First-principles data

formula; case; functional; remark; stable charge state q for any E_F in the a-InGa₃Zn₂O₈ gap [e]
C on Al's site near the interface of amorphous Al2O3 on amorphous InGa3Zn2O8; 0.6 Å into the amorphous InGa3Zn2O8 from interface 1, at a site bonded to 5 O; r²SCAN; "one site in one model; shallow levels aren't counted"; 1